DFT results

At the HSE06 ΔSCF on r2SCAN+rVV10 geometries level, a C atom (bonded to H and 2 C; one of 3 alike) of intact adsorbed pyridine on hydroxylated m-HfO2(001) at a bridging OH coverage of 7.6 nm⁻² (surface coverage 0.95 nm⁻²) (remark: not checked against measurements) shows a core-level C 1s binding-energy shift (relative to C bonded to H and 2 C in gaseous pyridine, a mean over 3 such atoms) of -0.07 eV.
According to HSE06 ΔSCF on r2SCAN+rVV10 geometries, a C atom (in C4H10AlO; bonded to 3 H and C; one of 2 alike) of the adsorbed product of the step O-H* + AlMe2(OiPr) → O-AlMe(OiPr)* + CH4 on non-crystalline SiO2 carrying 4.1 OH per nm² of surface (surface coverage 0.69 nm⁻²) (remark: not checked against measurements; one small patch, and a learned potential made the glass; the surface is metastable, as it has a lower form; the product may have lower forms) has a core-level C 1s binding-energy shift (relative to C bonded to 3 H and C in gaseous AlMe2(OiPr)) of -0.18 eV.
According to PBEsol ΔSCF on r2SCAN+rVV10 geometries, a C atom (in C4H10GaO3; bonded to 2 H, C and Ga; C-C 1.51 Å, C-Ga 1.98 Å) of the adsorbed product of the step O-GaEt2* + O3 → O-GaEt(CH2CH2-OOOH)* (earlier: GaEt3 binds at O-H and loses Et as C2H6) on hydroxylated β-Ga2O3(010) (5.8 terminal OH/nm², 5.8 bridging OH/nm²) (surface coverage 0.73 nm⁻²) (remark: not checked against measurements; the product may have lower forms) has a core-level C 1s binding-energy shift (relative to C bonded to 2 H, C and Ga in gaseous GaEt3) of -0.43 eV.
At the r2SCAN ΔSCF on r2SCAN+rVV10 geometries level, a C atom (bonded to 3 H and O; one of 4 alike) of intact adsorbed Ti(OMe)4 on bare α-Al2O3(0001) (coverage 0.73 per nm²) (remark: not checked against measurements) shows a core-level C 1s binding-energy shift (relative to C bonded to 3 H and O in gaseous Ti(OMe)4) of -0.21 eV, an initial-state part of the C 1s shift (relative to C bonded to 3 H and O in gaseous Ti(OMe)4) of 0.67 eV and a final-state (screening) part of the C 1s shift (relative to C bonded to 3 H and O in gaseous Ti(OMe)4) of -0.88 eV.
At the r2SCAN ΔSCF on r2SCAN+rVV10 geometries level, a C atom (bonded to 3 H and N; one of 6 alike) of intact adsorbed HfCp(NMe2)3 on uncovered (111) face of rhodium (surface coverage 1.01 nm⁻²) (remark: not checked against measurements; partly dissociated, with a bond stretched by over 18%) shows a core-level C 1s binding-energy shift (relative to C bonded to 3 H and N in gaseous HfCp(NMe2)3, after adding the adsorbate-free surface's work function) of -0.12 eV.
At the r2SCAN ΔSCF on r2SCAN+rVV10 geometries level, a C atom (bonded to 2 H, C and Al; C-C 1.53 Å, C-Al 2.00 Å) of intact adsorbed AlEt3 on β-Si3N4(0001) with 6.0 OH and 6.0 NH per nm² (coverage 0.67 per nm²) (remark: not checked against measurements; the surface is metastable, as it has a lower form) shows a core-level C 1s binding-energy shift (relative to C bonded to 2 H, C and Al in gaseous AlEt3) of -0.74 eV, an initial-state part of the C 1s shift (relative to C bonded to 2 H, C and Al in gaseous AlEt3) of 0.21 eV and a final-state (screening) part of the C 1s shift (relative to C bonded to 2 H, C and Al in gaseous AlEt3) of -0.95 eV.
At the RPBE ΔSCF on r2SCAN+rVV10 geometries level, a C atom (in C2H5Al; bonded to 3 H and C) of reacted AlEt3 (split into C2H5Al (on Pd) and 2 × C2H5 (on Pd)) on bare Pd(111) (coverage 0.95 per nm²) (remark: not checked against measurements; other products may be lower; a charge-transfer final state, so the main line may lie higher) shows a core-level C 1s binding-energy shift (relative to C bonded to 3 H and C in gaseous AlEt3, after adding the adsorbate-free surface's work function) of -0.63 eV.
According to HSE06 ΔSCF on r2SCAN+rVV10 geometries, a C atom (in C6H16HfN2; bonded to 3 H and N; one of 2 alike) of the adsorbed product of the step O-H* + O-Hf(NEtMe)3* → (O)2Hf(NEtMe)2* + HNEtMe (earlier: Hf(NEtMe)4 binds at O-H and loses NEtMe as HNEtMe) on hydroxylated hexagonal La2O3(0001), with 10.0 OH per nm² (coverage 0.83 per nm²) (remark: not checked against measurements; one of several forms of this termination; the surface is metastable, as it has a lower form; the product may have lower forms; a little less sure, as it converged slowly) has a core-level C 1s binding-energy shift (relative to C bonded to 3 H and N in gaseous Hf(NEtMe)4, a mean over 4 such atoms) of -1.72 eV.
According to PBEsol ΔSCF on HSE06 geometries, a C atom (bonded to 1 C at 1.56 Å and 3 Si at 1.90 to 1.95 Å; bonded to the added C; 1.1 Å into the 4H-SiC from the interface) at interstitial C (charge -1; spin moment 1 μB; 0.9 Å into the 4H-SiC from the interface) in a stack of SiO2/4H-SiC(1-100) interface (remark: atoms' shifts narrowly missed their lab check; one small model of the interface; the mean of any spin-split line; includes a wider rearrangement of the stack; atoms move off their sites) has a core-level C 1s binding-energy shift (relative to the same atom without the defect) of 0.19 eV.
At the HSE06 ΔSCF on r2SCAN+rVV10 geometries level, a C atom (in C2H2; bonded to H and C, and to Cl of the surface) of reacted C2H2 (turned into C2H2Cl (with Cl from the slab, on Si)) on Si(100)-(2×1), with one Cl on each dimer atom (coverage 0.85 per nm²) (remark: not checked against measurements; other products may be lower; less sure, as electrons probably drifted into a level that the hole pulls down) shows a core-level C 1s binding-energy shift (relative to C bonded to H and C in gaseous C2H2) of -0.52 eV.
At the PBEsol ΔSCF on r2SCAN+rVV10 geometries level, a C atom (bonded to 3 H and C; one of 8 alike) of intact adsorbed Ti(OiPr)4 on uncovered (0001) face of ruthenium (surface coverage 0.63 nm⁻²) (remark: not checked against measurements) shows a core-level C 1s binding-energy shift (relative to C bonded to 3 H and C in gaseous Ti(OiPr)4, after adding the adsorbate-free surface's work function) of -0.15 eV.
According to r2SCAN ΔSCF on r2SCAN+rVV10 geometries, a C atom (bonded to H and 2 C, and to Ti of the surface; one of 2 alike) of intact adsorbed CoCp(CO)2 on bare TiN(100) (coverage 0.86 per nm²) (remark: not checked against measurements; partly dissociated, with a bond stretched by over 18%) has a core-level C 1s binding-energy shift (relative to C bonded to H, 2 C and Co in gaseous CoCp(CO)2, after adding the adsorbate-free surface's work function) of -3.86 eV, an initial-state part of the C 1s shift (relative to C bonded to H, 2 C and Co in gaseous CoCp(CO)2, after adding the adsorbate-free surface's work function) of -1.73 eV and a final-state (screening) part of the C 1s shift (relative to C bonded to H, 2 C and Co in gaseous CoCp(CO)2, after adding the adsorbate-free surface's work function) of -2.13 eV.